Computed values

TiMoC2 [R-3m], boron dissolved at low concentration / r2SCAN / heat of solution of B on C's site -0.24 eV / heat of solution of B on C's site at saturation 0.74 eV / change of volume by one atom of B on C's site 1.8 Å³
V5Ga2C3 [R-3m], boron dissolved at low concentration / r2SCAN / heat of solution of B on C's site -0.05 eV / heat of solution of B on C's site at saturation 0.89 eV / change of volume by one atom of B on C's site 1.8 Å³
V2AlC MAX phase [P6_3/mmc], boron dissolved at low concentration / r2SCAN / heat of solution of B on C's site -0.80 eV / heat of solution of B on C's site at saturation 0.81 eV / change of volume by one atom of B on C's site 1.3 Å³
Nb5C2 [C2/c], boron dissolved at low concentration / r2SCAN / heat of solution of B on C's site -0.90 eV / heat of solution of B on C's site at saturation 0.88 eV / change of volume by one atom of B on C's site 2.6 Å³
Zr2Al3C4 [P6_3/mmc], boron dissolved at low concentration / r2SCAN / heat of solution of B on C's site 0.05 eV / heat of solution of B on C's site at saturation 0.77 eV / change of volume by one atom of B on C's site 3.7 Å³
TiTaC2 [P4/mmm], dilute B solute / r2SCAN / heat of solution of B on C's site -0.38 eV / heat of solution of B on C's site at saturation 0.70 eV / change of volume by one atom of B on C's site 2.0 Å³